Computed values

We ran DFT-PBEsol on a hafnium zirconate(010) slab in #11 (5.4 Å film) and found that its mean distance to the nearest neighbour is 2.068 Å, its distance between the film's outermost nuclei is 4.607 Å and its shortest distance between two atoms is 2.008 Å.

We ran DFT-PBE on a Sn<sub>2</sub>Ge<sub>4</sub>Se<sub>3</sub>Te<sub>3</sub>(010) slab in #8 (12.5 Å film) (remark: doubtful: it includes the strain energy of another functional's geometry) and found that its surface energy is 0.17 J/m².